[HSE06] Ca4Ta6O19 [I23]: electronic contribution to the dielectric constant = 3.82, optical refractive index = 1.95, Δn = 0.000, reflectivity below the band gap = 0.104, α_el = 45.9 Å³ per formula unit
[HSE06] Ba2ScAlTe5 [Cmc21]: electronic contribution to the dielectric constant = 6.91, optical refractive index = 2.63, Δn = 0.119, reflectivity below the band gap = 0.201, α_el = 48.9 Å³ per formula unit